{"compound": "W-Pt-Ni compound WPtNi", "space_group": "Imm2, no. 44", "system": "shear strain of +3.6% between the [001] and [100] directions", "method": "GGA-PBEsol", "electronic DOS in a window of about ±0.2 eV centered on the Fermi energy [states/eV per atom]": 0.580, "mean magnitude of the group velocity on the Fermi surface [10⁵ m/s]": 4.561, "strain energy Es [meV/atom]": 4.514, "τ_shear [GPa]": 2.933}